Simulation summary

DFT (r2SCAN) run on LaPd₃P in #41 finished: principal component of the electric field gradient at the phosphorus site = -0.76 ×10²¹ V/m², (V_xx − V_yy)/V_zz at the P site = 0.72
DFT (r2SCAN) run on Pd₅Te in #12 finished: modulus of elasticity in shear = 36.0 GPa, E-modulus = 99.8 GPa, transverse contraction ratio = 0.39, mass density = 11.3 g/cm3, bulk modulus = 146 GPa, universal anisotropy index A^U = 0.96
DFT (r2SCAN) run on NaBrO₂ in #14 finished: average Bader charge of Na = 0.89 e, average Bader charge of Br = 1.08 e, average Bader charge of O = -0.99 e
DFT (r2SCAN) run on Pd₂PuO₆ in #162 finished: calculated energy gap = 0.98 eV
DFT (r2SCAN) run on LiTl₃Mo₂O₈ in #186 finished: average Bader charge of Li = 0.90 e, average Bader charge of Tl = 0.82 e, average Bader charge of Mo = 2.67 e, average Bader charge of O = -1.09 e
DFT (r2SCAN) run on Y6Ir5Pd in Immm finished: average volume per atom = 20.1 Å3/atom
DFT (r2SCAN) run on Mn₂Co in #62 finished: slope of ln(magnetic moment) vs. ln(volume) = 0.75, bulk modulus = 110 GPa
DFT (r2SCAN) run on Ca2AgAu4Ga3 in P-4m2 finished: plasma energy = 5.58 eV, root mean square (RMS) electron velocity on the Fermi surface = 7.98 ×10⁵ m/s, resistivity–mean free path product (ρλ) = 13.1 ×10⁻¹⁶ Ω m², plasma frequency along the direction where it is lowest = 4.64 eV, Drude plasma energy (maximum over directions) = 6.00 eV, ρλ product along the best axis = 11.2 ×10⁻¹⁶ Ω m²
r2SCAN+rVV10 run on C₁₂H₅N₅O₂S₆ in #2 finished: average volume per atom = 12.8 Å3/atom
DFT (r2SCAN) run on Ba2Mg4Sn3Ge in P-4m2 finished: density of states at the Fermi level with spin-orbit coupling = 0.27 per eV per atom
DFT (r2SCAN) run on YbCoH₃ in #221 finished: mean Yb Bader volume = 14.5 Å³, mean Co Bader volume = 11.9 Å³, mean H Bader volume = 5.6 Å³
DFT (r2SCAN) run on Ca₂ScAu₂ in #127 finished: average volume per atom = 24.9 Å3/atom